Computed values

When the (11-20) surface of InGaNAs in P3m1 (3.7 Å film) is calculated with PBEsol (remark: doubtful: it includes the strain energy of another functional's geometry), the surface energy is 0.04 J/m².
We ran PBE on a (11-20)-oriented surface of KSbO₃ in R-3, rhombohedral (5.5 Å thick) and found that its surface energy is 0.52 J/m².
We ran WC on a (100)-oriented surface of t-HfO₂ (14.4 Å thick) (remark: doubtful: it includes the strain energy of another functional's geometry) and found that its surface energy is 1.33 J/m².
We ran LDA on a (010)-oriented surface of TaW in Cmm2, orthorhombic (9.2 Å thick) (remark: doubtful: it includes the strain energy of another functional's geometry) and found that its surface energy is 3.33 J/m².
When a (0001)-oriented surface of C40 VSi₂ (6.3 Å thick) is calculated with PBEsol, the surface energy is 2.36 J/m².
When the (100) surface of FeAs2 in Pnnm (13.1 Å film) is calculated with PBEsol (remark: doubtful), the surface energy is 2.38 J/m².
We ran PBE on a (10-10)-oriented surface of MoAl₅ in P6₃22, hexagonal (12.8 Å thick) and found that its surface energy is 1.89 J/m².
When a (001)-oriented surface of scheelite-type PbWO₄ (11.9 Å thick) is calculated with PET-OMat-S (machine-learned potential), the surface energy is 0.22 J/m².
We ran SevenNet-l3i5 (machine-learned potential) on a (100)-oriented surface of LaCuOTe in P4/nmm, tetragonal (4.1 Å thick) and found that its surface energy is 0.41 J/m².
We ran LDA on a (11-20)-oriented surface of ordered In₀.₅Ga₀.₅Sb in P3m1, trigonal (4.5 Å thick) and found that its surface energy is 0.44 J/m².
When a (11-20)-oriented surface of PbGe₃ in P3m1, trigonal (10.5 Å thick) is calculated with r²SCAN (remark: doubtful: it includes the strain energy of another functional's geometry), the surface energy is 0.68 J/m².
When the (11-20) surface of Al2AsP in P3m1 (9.8 Å film) is calculated with SevenNet-0+D3(BJ) (machine-learned potential), the surface energy is 0.90 J/m².
We ran r²SCAN on a (110)-oriented surface of cubic LaH₂ (9.9 Å thick) (remark: doubtful: it includes the strain energy of another functional's geometry) and found that its surface energy is 0.94 J/m².
When a (100)-oriented surface of NaAlGe in P4/nmm, tetragonal (6.3 Å thick) is calculated with MS2 (remark: doubtful: it includes the strain energy of another functional's geometry), the surface energy is 0.71 J/m².
When a (11-20)-oriented surface of α-NaAlO₂ in R-3m, rhombohedral (8.6 Å thick) is calculated with optB86b-vdW (remark: doubtful: it includes the strain energy of another functional's geometry), the surface energy is 1.67 J/m².
We ran SevenNet-0 (machine-learned potential) on a (11-20)-oriented surface of W₂MoTaN₄ in P3m1, trigonal (5.8 Å thick) and found that its surface energy is 1.38 J/m².